First-principles data

Zn2SnO4 [Imma] was studied in r²SCANh, where its theoretical smallest direct gap equals 1.513 eV.
ScZr3 [Pmm2] was studied in r²SCAN+D3(BJ), where its volume equals 23.2 Å³/atom.
Within r2SCAN meta-GGA, spinel Ni2GeO4 (biaxially strained by +1% in the (001) plane) is found to have a volume of 10.0 Å³/atom.
Within r2SCAN meta-GGA, RbK2TeF [P4/mmm] is found to have an energy of formation of -1.93 eV/atom.
Cu2RuBr6 [R-3] was studied in optB88-vdW, where its net moment equals 0.23 μB/atom.
B3N2P [I-4m2] (biaxially strained by -1.5% in the (110) plane) was studied in r2SCAN meta-GGA, where its lowest optical phonon at the zone centre (negative if imaginary) equals 368.7 cm⁻¹.
Within DFT (PBEsol), LaAg4In2 [I4/mmm] is found to have a density of states within about 0.2 eV of the Fermi level of 0.379 states/eV per atom, a shear modulus (Hill average) of 32.19 GPa, a Young's modulus (Hill average) of 85.96 GPa, an elastic constant C11 of 147.1 GPa, an elastic constant C12 of 67.05 GPa and an elastic constant C13 of 49.81 GPa.
CsLiMgTe2 [C2/m] was studied in DFT (PBEsol), where its theoretical smallest direct gap equals 2.292 eV.
MgZnInSn [P3m1] was studied in DFT (PBEsol), where its resistivity times mean free path, ρλ (mean over directions) equals 11.85 10⁻¹⁶ Ω m², its resistivity times mean free path, ρλ (in the basal plane) equals 13.29 10⁻¹⁶ Ω m², its resistivity times mean free path, ρλ (along c) equals 9.729 10⁻¹⁶ Ω m², its Poisson's ratio (Hill average) equals 0.361, its longitudinal speed of sound in a polycrystal equals 3.342 km/s and its transverse speed of sound in a polycrystal equals 1.557 km/s.
Within r2SCAN meta-GGA, Sc2Se3 [C2/m] is found to have a lowest optical phonon at the zone centre (negative if imaginary) of 97.49 cm⁻¹, a mean lattice thermal conductivity at 300 K of 4.374 W/(m K) and a mean lattice thermal conductivity at 300 K with a single isotope of each element of 4.445 W/(m K).
L12 PtPd3 [Pm-3m] was studied in r2SCAN meta-GGA (remark: without LO-TO splitting), where its top optical phonon equals 217 cm-1.
Within DFT (PBEsol), Sr2AlNbO6 [I4/m] ([110] axis strained uniaxially by -2.4%) is found to have a lowest optical phonon at the zone centre (negative if imaginary) of 39.61 cm⁻¹, a mean electronic relative permittivity of 4.639 and a long-wavelength refractive index (mean over directions) of 2.154.